Computed values

With PBEsol on HSE06 geometries, we obtain for the point defect Sr_Zr in baddeleyite (zirconium oxide) (charge -1, spin 1/2, about C1 symmetry, nucleus: Zr with 7 O at 1.98 to 2.34 Å, 2.11 Å from the atom with the most spin) (remark: this charge is never the stable one; the isotropic part is numerically unsure by about 3 MHz; the isotropic part lacks core polarization) a ⁹¹Zr Fermi contact term A_iso of 9.68 MHz.
Calculations on an O atom (bonded to 4 In; 3.23 Å from the defect) at an O vacancy holding one H (charge -1; as H on metal; the missing O was bonded to 3 In; nearest metals In at 1.9 Å, In at 2.0 Å, In at 3.4 Å, In at 3.5 Å and Zn at 3.5 Å) in indium zinc oxide (amorphous, 5 In per 1 Zn) with HSE06 on r2SCAN geometries (remark: such values missed their lab check; a learned potential made the glass; it may ionize in a larger cell; metals trap two of the electrons, and in HSE06 such forms are almost never as stable as charge +1) yield a nuclear quadrupole coupling constant C_Q of ¹⁷O of 2.83 MHz.